When Te3Se3 (R3) is calculated with HSEsol, the average volume per atom is 30 A^3/atom.
We ran r2SCAN+U on CrIr2V3O12 (Cmm2) and found that its formation energy per atom is -1.9 eV per atom.
When LiZn3 (R32) is calculated with r2SCAN meta-GGA, the phonon-limited electrical resistivity at 300 K in the lowest-resistivity direction is 8.33 μΩ cm, the electrical resistivity anisotropy ratio (max/min) is 1.33, the Ziman resistivity ρe-ph at T = 77 K (r²SCAN) is 1.86 μΩ cm, the phonon-limited (1/ρ)(dρ/dT) at T = 300 K from r2SCAN is 0.357 % per K, the Drude mean free time of electrons at 300 K from the r2SCAN functional is 10.3 fs and the r2SCAN plasma frequency is 6.89 eV.
When Ag2GeTe3 (Cc) is calculated with r2SCAN+rVV10, the bulk modulus K is 35 GPa.
When Li2MoSiN4 (I-4) is calculated with r2SCAN meta-GGA, the crystal density is 3.56 g/cm^3, the E_compound − E_competing phases is 70 meV per atom and the cohesive energy (E_coh) is 4.96 eV per atom.
We ran r2SCAN+rVV10 on the (110) surface of PdO2 (palladium(IV) oxide) (Pnnm) and found that its electron work function is 7.5 eV.
When AgGaGeSiP4 (I-4) is calculated with r2SCAN meta-GGA, the average volume per atom is 20 A^3/atom.
We ran r2SCAN+U, with HSE06's ε∞ on MoO(OH) (Pmn2_1) and found that its top of the phonon spectrum at Γ with the LO–TO correction applied is 2575 1/cm.
We ran r2SCAN meta-GGA on ErZr3Ru4 (Im-3m) and found that its average volume per atom is 18 A^3/atom.
When Hg2ZnTe2Se (Imm2) is calculated with r2SCAN meta-GGA, the formation energy per atom is -0.3 eV per atom.
When Li3Ti4Ni4In3Sn (R3m) is calculated with HSE06 with spin-orbit coupling, the calculated electronic band gap is 0.7 eV.
We ran vdW-DF-cx on Re2PS4I2 (P-1) and found that its formation energy per atom is -0.4 eV per atom.
We ran r2SCAN meta-GGA on Ga3AlO6 (P-1) and found that its average volume per atom is 10 A^3/atom.
We ran r2SCAN meta-GGA on ZrSnO4 (Cmmm) and found that its average volume per atom is 13 A^3/atom.
When Sb2SeS2 (Pnma) is calculated with r2SCAN+rVV10, the average volume per atom is 25 A^3/atom.
When KCuS2 (P4/mbm) is calculated with r2SCAN meta-GGA, the crystal density is 3.02 g/cm^3, the E_compound − E_competing phases is 41 meV per atom and the cohesive energy (E_coh) is 3.36 eV per atom.
We ran r2SCAN meta-GGA on In2Ta4O11 (R-3c) and found that its magnetic moment per atom is 0.0 μB per atom.
We ran Boltzmann equation in r2SCAN on Cs2PbSi (P-42c) (temperature: 300) and found that its mean phonon thermal conductivity at 300 K calculated with the r2SCAN functional is 0.20 W m⁻¹ K⁻¹, its smallest principal value of the lattice thermal conductivity tensor at 300 K from the Boltzmann transport equation with r²SCAN is 0.19 W m⁻¹ K⁻¹, its anisotropy factor κ_lat(max)/κ_lat(min) at T = 300 K from the BTE with the r2SCAN meta-GGA is 1.10, its mean phonon Γ/ω at 300 K (r2SCAN BTE) is 5.26 % and its off-diagonal share of the lattice thermal conductivity at 300 K from r2SCAN Boltzmann transport is 47.85 %.
When Pa3Ru2RhSn3 (P-62m) is calculated with r2SCAN meta-GGA, the magnetic moment per atom is 0.1 μB per atom.
When La3ScAlS7 (P6_3) is calculated with HSE06 hybrid DFT, the calculated electronic band gap is 0.0 eV.
We ran DFT (PBEsol) on Nb4As3Se (P-6m2) and found that its calculated electronic band gap is 0.0 eV.
We ran r2SCAN+rVV10 on AuGeSiP3 (Cc) and found that its crystal density is 5.51 g/cm^3, its E_compound − E_competing phases is 69 meV per atom and its cohesive energy (E_coh) is 3.99 eV per atom.
We ran Boltzmann transport at a constant relaxation time (r2SCAN's bands fitted to HSE06's, with spin-orbit coupling) on Ac2BiO2 (Cmce) (temperature: 300, bands: hse06) and found that its Seebeck coefficient S at 300 K and zero doping is 233 μV K⁻¹.
We ran r2SCAN+U on La2W3O12 (lanthanum(III) tungstate) (C2/c) (temperature: 300) and found that its relative weight of four-phonon processes in the scattering of heat-conducting phonons at 300 K (r2SCAN+U Boltzmann transport) is 10.5 % and its phonon mean free path at 50% cumulative lattice thermal conductivity at 300 K (BTE, r2SCAN+U) is 16.5 nm.
When YSbTe4 (P4/nmm) is calculated with optB86b-vdW, the crystal density is 6.74 g/cm^3, the E_compound − E_competing phases is 37 meV per atom and the electronic density of states at the Fermi level N(EF) is 0.29 per eV per atom.
We ran r2SCAN+rVV10 on Hg2Ta3Se6 (P-3m1) and found that its calculated electronic band gap is 0.0 eV.
When Os2TaAl (Fm-3m) (temperature: 300) is calculated with HSE06 hybrid DFT, the κL along the highest-κL direction (BTE, HSE06, 300 K) is 48.36 W m⁻¹ K⁻¹, the direction-averaged LTC in the isotopically pure limit at 300 K (phonon BTE at the HSE06 level) is 49.61 W m⁻¹ K⁻¹, the relative contribution of four-phonon processes to the scattering of heat-carrying modes at 300 K, from the Boltzmann transport equation with HSE06 is 4.3 %, the Λ50 at 300 K (phonon BTE, HSE06) is 130.2 nm, the κph(300 K) along a from HSE06 Boltzmann transport calculations is 48.36 W m⁻¹ K⁻¹ and the κ_lat along the b axis at 300 K from the phonon Boltzmann equation in HSE06 is 48.36 W m⁻¹ K⁻¹.
We ran r2SCAN, quasi-harmonic to first order on NiTiTe2 (P-3m1) and found that its αV/3 at 300 K (r2SCAN) is 18.6 ×10⁻⁶ K⁻¹, its r2SCAN-calculated mean Grüneisen constant at 300 K is 1.57 and its isochoric temperature derivative of pressure at 300 K from r2SCAN is 3.07 MPa/K.
When Y2ScRu2 (C2/c) is calculated with DFT (PBEsol), the bulk modulus K is 96 GPa.
When the (111) surface of ZrW2O8 (zirconium tungstate) (C2/c) is calculated with r2SCAN meta-GGA, the specific surface energy is 0.8 J m-2.
We ran r2SCAN meta-GGA on AgMn4O8 (Cm) and found that its shear modulus is 44 GPa and its Young's modulus is 120 GPa.
We ran r2SCANh on Zn4ZrTi3N8 (Cm) and found that its magnetic moment per atom is 0.0 μB per atom.